Calculated properties

With LDA, we obtain for Sr2ZrRuO6 [I4/m] (+0.5% uniaxial strain along [100]) a magnetic moment of 0.20 μB/atom.